Calculated properties

With HSE06, we obtain for the inner-shell 3d5/2 electrons of Sn atoms in orthorhombic SnZnCu2S4 (Pmn21) a binding energy from the valence band top of 483.41 eV.

With HSE06, we obtain for the Ba 3d5/2 core level of rock-salt BaO (Fm-3m) a binding energy from the valence band top of 773.63 eV.

Calculations on the inner-shell 3d5/2 electrons of Sr atoms in orthorhombic TiSrO3 (Imma) with HSE06 yield a binding energy from the valence band top of 129.60 eV.

With HSE06, we obtain for the inner-shell 1s electrons of O atoms in Ru2Y2O7 pyrochlore a binding energy from the valence band top of 527.77 eV.

Calculations on the inner-shell 2p3/2 electrons of Ga atoms in rhombohedral GaInZnO4 (R3m) with HSE06 yield a binding energy from the valence band top of 1112.28 eV.

With r²SCAN, we obtain for the inner-shell 1s electrons of N atoms in monoclinic Ga7BN8 (Cm) (reference: TiN, in space group 225) a binding energy from the valence band top of 395.80 eV, a binding energy shift of -1.37 eV, an initial state part of the shift of -2.31 eV and a screening part of the shift of 0.94 eV.

Calculations on the inner-shell 3d5/2 electrons of Ge atoms in tetragonal ZrGeO4 (I41/a) with HSE06 yield a binding energy from the valence band top of 28.30 eV.

Calculations on the inner-shell 2p electrons of Mg atoms in pyrite-type MgTe2 (reference: magnesium, in space group 194) with r²SCAN yield a binding energy from the valence band top of 50.10 eV, a binding energy shift of 0.60 eV, an initial state part of the shift of -0.22 eV and a screening part of the shift of 0.81 eV.